Computed values

The band of the Si-O stretch of OH bonded to Ru and Si (one mode per cell) at the reacting site after the step O-Ru(C5H5)* + H2O → O-Ru(OH)* + CpH (earlier: RuCp2 binds at O-H and loses Cp as CpH) on α-cristobalite SiO2(101) with 4.9 single silanols per nm² (1.6 nm² cell) was studied in rev-vdW-DF2 (remark: the product may have lower forms), where its mean length of the stretching bonds equals 1.683 Å. The band of the N-H stretch of weakly hydrogen-bonded NH bonded to two Si (2 modes per cell) at the reacting site before the step Ru(dmbd)(CO)3 → Ru(dmbd)(CO)2* + CO (dmbd = 2,3-dimethylbutadiene) on β-Si₃N₄(0001) with 6.0 NH₂/nm² and 6.0 NH/nm² (cell area 1.5 nm²) was studied in r2SCAN+rVV10, where its mean length of the stretching bonds equals 1.021 Å, its Cartesian force constant between the bond's two atoms (along the bond) equals 38.1 eV/Å² and its hydrogen-bond length from H to N equals 2.24 Å. The band of the O-H stretch of OH bonded to two Hf (one mode per cell) at the reacting site before the step O-H* + O-MoO2Cl* → (O)2MoO2* + HCl (earlier: MoO2Cl2 binds at O-H and loses Cl as HCl) on hydroxylated monoclinic HfO2(001), with 7.6 bridging OH per nm² (1.1 nm² cell) was studied in r2SCAN+rVV10, where its mean length of the stretching bonds equals 0.960 Å and its Cartesian force constant between the bond's two atoms (along the bond) equals 50.6 eV/Å². Within r2SCAN+rVV10, the band of the Hf-O stretch of O bonded to Hf and two Zn (mixed with the symmetric Zn-O stretch of O bonded to Hf and two Zn; one mode per cell) at the reacting site before the step O-H* + O-HfCl3* → (O)2HfCl2* + HCl (earlier: HfCl4 binds at O-H and loses Cl as HCl) on InGaZnO₄ (amorphous, surface OH: 6.9 nm⁻²) (cell area 1.2 nm²) (remark: one small patch, and a learned potential made the glass) is found to have a mean length of the stretching bonds of 1.924 Å, a Cartesian force constant between the bond's two atoms (along the bond) of 20.8 eV/Å² and a share of the named motion in the band of 74 %. Within rev-vdW-DF2, the band of the symmetric W-O stretch of O bonded to C and two W (one mode per cell) at the reacting site after the step Ru(dmbd)(CO)3 → Ru(dmbd)(CO)2* + CO* (dmbd = 2,3-dimethylbutadiene) on W(110) with no preadsorbed species (cell area 1.1 nm²) (remark: the product may have lower forms) is found to have a mean length of the stretching bonds of 2.170 Å. Within rev-vdW-DF2, the band of the symmetric C-H stretch of CH3 bonded to N (one mode per cell) at the reacting site after the step SiMe3(NMe2) → SiMe3* + NMe2* on Ru(0001)-(2×2)-O (hcp hollow, 1/4 ML) (cell area 1.0 nm²) (remark: the product may have lower forms) is found to have a mean length of the stretching bonds of 1.106 Å. The band of the Si-H stretch of SiH bonded to three Si (2 modes per cell) beside the reacting site before the step SiH2Cl2(g) → SiH2Cl* + Cl* (at two bonded surface atoms (bare Si and bare Ge)) on H/Si(110) (H-capped everywhere but the reacting site) (cell area 1.3 nm²) was studied in PBEsol, where its mean length of the stretching bonds equals 1.509 Å. Within PBEsol, the band of the Mo-F stretch of F bonded to Mo and W (4 modes per cell) at the reacting site after the step WF6 → WF5* + F* on Mo(110) with no preadsorbed species (cell area 1.1 nm²) (remark: the product may have lower forms) is found to have a mean length of the stretching bonds of 2.189 Å. Within PBEsol, the band of the O-H stretch of hydrogen-bonded OH bonded to two Al (one mode per cell) at the reacting site after the step Ru(dmbd)(CO)3 → Ru(dmbd)(CO)2* + CO (dmbd = 2,3-dimethylbutadiene) on hydroxylated α-Al₂O₃(0001) surface with 15.3 bridging OH groups per nm² (cell area 1.4 nm²) (remark: the product may have lower forms) is found to have a mean length of the stretching bonds of 0.980 Å.